First-principles data

## the gas-phase reaction MnCp(C2Me2)(CO)2 → MnCp(C2Me2)(CO) + CO, C2Me2: 2-butyne
PBE0-D3(BJ) results
initial-state Mn-C bond length for the ligand that is lost: 1.762 Å
total WMBO to the leaving ligand: 1.04
relaxed force constant (1/compliance constant) of the scissile bond: 346 N/m
Bader fragment charge of the leaving ligand before dissociation: -0.27 e
unrelaxed electronic dissociation energy: 198 kJ mol⁻¹

## NbSi<sub>2</sub> (space group P6<sub>2</sub>22, #180), unsupported 0.22-nm-thick nanosheet with (0001) faces, made, 1-atomic-layer slab, [11-20] transport direction, 300 K
RPBE on rescaled r2SCAN geometries results
remark: not checked against measurements
ballistic conductance per width G/W at -0.2 eV relative to the Fermi level: 4.66 G₀/nm
ballistic conductance per width G/W at -0.1 eV relative to the Fermi level: 5.85 G₀/nm
ballistic conductance per width G/W at +0.1 eV relative to the Fermi level: 4.68 G₀/nm
ballistic conductance per width G/W at +0.2 eV relative to the Fermi level: 3.74 G₀/nm

## the gas-phase dissociative ionization e⁻ + InCpCl2 → InCpCl + Cl⁺ + 2 e⁻
r2SCAN-D4//ωB97X-D3(BJ) results
remark: not checked against measurements
thermochemical onset at 0 K: 16.61 eV

## the gas-phase dissociative ionization e⁻ + Mo(PMe3)2 → Mo(PMe3) + PMe3⁺ + 2 e⁻
B2GP-PLYP-D3(BJ)//ωB97X-D3(BJ) results
remark: not checked against measurements; a ground state's spin is unsure
thermochemical onset at 0 K: 8.91 eV

## 3rd TS of Al-Sb scission in AlSb wet etching (etchant HF, water solvent, cluster model Al(OH)<sub>2</sub>(H<sub>2</sub>O)-SbH<sub>2</sub>), 3 further explicit waters, etchant at 1 mol/L, a path on which the metal first binds the new group; at this point: H transfer
B3LYP-D4/C-PCM results
internuclear distance of the scissile Al–Sb bond to the leaving group: 4.182 Å
imag. freq. (abs. value): 1274 cm⁻¹

## reaction Ir(MeCp)(cod)* + O* → Ir(cod)* + cyclo[C(CH3)(O)CHCHCHCH]* on Ir(111), cod: 1,5-cyclooctadiene
harmonic transition-state theory on rev-vdW-DF2 results
remark: this method missed its lab check on barriers; the path may rise further; only an estimate, as no saddle converged
log10(k<sub>f</sub>/s⁻¹) at 200 °C, per site at unit coverages: 6.5
log10(k<sub>f</sub>/s⁻¹) at 300 °C, per site at unit coverages: 7.4
log10(k<sub>f</sub>/s⁻¹) at 400 °C, per site at unit coverages: 8.1
log10(k<sub>rev</sub>/s⁻¹) at 300 °C, per site at unit coverages: -12.5

## La<sub>6</sub>Ge<sub>3</sub>I<sub>5</sub> (space group C2/m, #12), crystal structure from r²SCAN, cell edges b, c, a in order of increasing length
PBEsol + Boltzmann transport with a constant mean free path results
remark: not checked against measurements; without dispersion, so weakly bound layers or chains may lie too far apart
transverse ordinary magnetoresistance Δρ/ρ<sub>0</sub> (three-axis mean, B × mean free path = 100 T·nm): 2.7 %
transverse ordinary magnetoresistance Δρ/ρ<sub>0</sub> (three-axis mean, B × mean free path = 1000 T·nm): 71 %
orbital LMR at B × MFP = 100 T nm (mean of three axes): 1.1 %
orbital LMR at B × MFP = 1000 T nm (mean of three axes): 15 %

## GaAs (space group F-43m, #216), tensile axis ∥ [110], all other σ<sub>ij</sub> = 0
DFT (r2SCAN) results
d(Ga–As) of the most stretched bond at tensile strain ε = 27.5%: 2.755 Å
d(Ga–As) of the most stretched bond at tensile strain ε = 30%: 2.786 Å
d(Ga–As) of the most stretched bond at tensile strain ε = 32.5%: 2.808 Å